Calculated properties

VFe4 [I4/m] by r2SCAN -> net spin moment 1.59 μB per atom
C5H5CuN3O5 [Pnma] by r2SCAN+rVV10 -> net spin moment 0.00 μB per atom
Ti3PtGa2 [P4/mmm] by r2SCAN -> net spin moment 0.00 μB per atom
La3BeCrS7 [P63] by r2SCAN -> net spin moment 0.00 μB per atom
V4W3Fe [P4/mmm] by r2SCAN -> net spin moment 0.00 μB per atom
Cr2Rh5Ir [Pbam] by r2SCAN -> net spin moment 0.00 μB per atom
Cu2NpIrO8 [Cmmm] by r2SCAN -> net spin moment 0.00 μB per atom
Ca2ScZrO6 [P2_1/c] by r2SCAN -> net spin moment 0.10 μB per atom